Simulation summary

Crystal, Symmetry, Case, Theory, Remark, Result
(001)-oriented MgCd₂SSe₂ surface, #71, thickness t = 11.7 Å, HSEsol, -, calculated band gap Eg 0.97 eV
ferrous sulphate, #31, "neutral O-site vacancy (V_O) (site 2 of 3), calculated in a cell of 24 atoms", r2SCAN+rVV10, not the ground state; doubtful, calculated largest energy gap near the Fermi level 1.394 eV